Simulation summary

formula, case, method, remark, result
interstitial O defect in the near-interface region of an amorphous HfO2/monolayer MoS2 stack, "inside the amorphous HfO2 film, 5.5 Å off interface 1, +1 state bonded to 1 hafnium and 1 oxygen, -2 state bonded to 3 hafnium", HSE06+D3(BJ), one site in one model; a metastable level; includes a wider rearrangement of the stack; the defect moves or rebonds away from this site; its depth differs with its charge; this method missed its lab check, transition level above valence band of monolayer MoS2 (0/-1) 1.30 eV; transition level below conduction band of monolayer MoS2 (0/-1) 0.82 eV; transition level above valence band of amorphous HfO2 (0/-1) 2.16 eV; transition level below conduction band of amorphous HfO2 (0/-1) 3.39 eV; transition level above valence band of monolayer MoS2 (-1/-2) 0.94 eV; transition level below conduction band of monolayer MoS2 (-1/-2) 1.18 eV
O vacancy near the interface of amorphous Al2O3 on one-layer MoS2, "at a depth of 6.3 Å in amorphous Al2O3 from interface 2, 3-fold coordinated by Al", r²SCAN+rVV10, one site in one model; one charge is only metastable; includes a wider rearrangement of the stack; not converged with the cell's size; an unsure charge correction; the same calculation in HSE06 missed its lab check, transition level above valence band of monolayer MoS2 (+1/0) 1.74 eV
interstitial O defect in the near-interface region of an amorphous SiO2/monolayer MoS2 stack, "0.1 Å into the monolayer MoS2 from interface 1, bonded to 1 S at charge 0, bonded to 1 S at charge -2", r²SCAN+rVV10, one site in one model; one charge is only metastable; a charge may be bound only by the small cell; the same calculation in HSE06 missed its lab check, transition level above valence band of monolayer MoS2 (0/-1) 2.02 eV